Calculated properties

intermetallic Mg2ScSn3, film, in (100) orientation,, about 9 Å thick ({110} on the underlying tetragonal axes), with In for the outermost Mg; LDA; density of states within about 0.2 eV of the Fermi level: 0.535 states/eV per atom
intermetallic MgRuNiAl (space group F-43m); optB86b-vdW; density of states within about 0.2 eV of the Fermi level: 0.398 states/eV per atom; mean Fermi velocity: 5.839 10⁵ m/s
intermetallic Sr6Pt2Pd, film, in (10-10) orientation,, about 13 Å thick (on the ordered crystal's own axes); PBEsol (remark: doubtful); density of states within about 0.2 eV of the Fermi level: 0.459 states/eV per atom
hexagonal U2N3(0001) slab, 5.7 Å film; MS1; density of states within about 0.2 eV of the Fermi level: 0.818 states/eV per atom; spin polarisation near the Fermi level: 99.99 %; largest spin moment on one atom: 1.545 μB
barium silver antimonide (BaAg2Sb2) (space group P4/nmm); optB88-vdW; density of states within about 0.2 eV of the Fermi level: 0.343 states/eV per atom
CaMg2Rh (space group Pnma), (010) surface, 11.7 Å film; PBEsol (remark: doubtful); density of states within about 0.2 eV of the Fermi level: 0.475 states/eV per atom
intermetallic ZrTi4Mn (space group C2/m); PBEsol; density of states within about 0.2 eV of the Fermi level: 0.899 states/eV per atom
YPdGe2 (space group P21/m); HSE06; density of states within about 0.2 eV of the Fermi level: 0.265 states/eV per atom
calcium gold germanide (Ca5Au4Ge) (space group P4/mmm), (101)-oriented surface, 10.4 Å film; PBEsol; density of states within about 0.2 eV of the Fermi level: 0.566 states/eV per atom
Zr2Ti2C3N (space group R-3m), (11-20) surface, 4.7 Å film; LDA; density of states within about 0.2 eV of the Fermi level: 0.420 states/eV per atom
intermetallic NiCu2Al(11-20) slab (space group R3m), 7.9 Å film; PBEsol; density of states within about 0.2 eV of the Fermi level: 0.529 states/eV per atom
intermetallic MgRuGa2(010) slab (space group P21/c), 3.7 Å film; BEEF-vdW; density of states within about 0.2 eV of the Fermi level: 0.643 states/eV per atom
intermetallic Y5Ru4Ga(101) slab (space group P4/mmm), 13.3 Å film; r2SCAN (remark: doubtful); density of states within about 0.2 eV of the Fermi level: 0.610 states/eV per atom
Nb5Al3, (101) film, about 11 Å thick; SCAN+rVV10; density of states within about 0.2 eV of the Fermi level: 0.817 states/eV per atom
vanadium carbide (V3C), film, in (100) orientation,, about 8 Å thick; PBEsol; density of states within about 0.2 eV of the Fermi level: 0.949 states/eV per atom; spin polarisation near the Fermi level: -26.61 %; largest spin moment on one atom: 0.708 μB
RhIn2 (space group I4/mcm); v2-sregTM; density of states within about 0.2 eV of the Fermi level: 0.474 states/eV per atom
indium selenide (In3Se2) (space group R-3m), (10-11)-oriented surface, 10.5 Å film; HSE06; density of states within about 0.2 eV of the Fermi level: 0.193 states/eV per atom
intermetallic LaAuInGa2(100) slab (space group Imm2), 4.3 Å film; PBEsol; density of states within about 0.2 eV of the Fermi level: 0.509 states/eV per atom
intermetallic Ir3Cu4Al3(100) slab (space group P2/m), 16.9 Å film; PBEsol; density of states within about 0.2 eV of the Fermi level: 0.476 states/eV per atom
intermetallic RuZn3 (space group I4/mmm); LDA; density of states within about 0.2 eV of the Fermi level: 0.474 states/eV per atom
niobium sulfide (Nb2S) (space group C2/m), (100)-oriented surface, 20.4 Å film; SG4; density of states within about 0.2 eV of the Fermi level: 0.584 states/eV per atom
epsilon-Fe2N-type W2C(11-20) slab, 10.4 Å film; HSEsol; density of states within about 0.2 eV of the Fermi level: 0.416 states/eV per atom
europium copper silicide (EuCu2Si2) (space group I4/mmm); LDA (VWN); density of states within about 0.2 eV of the Fermi level: 1.026 states/eV per atom; spin polarisation near the Fermi level: 68.63 %; largest spin moment on one atom: 6.535 μB
intermetallic Hf3RhPd2Al3(10-10) slab (space group P-62m), 6.2 Å film; PBEsol; density of states within about 0.2 eV of the Fermi level: 1.089 states/eV per atom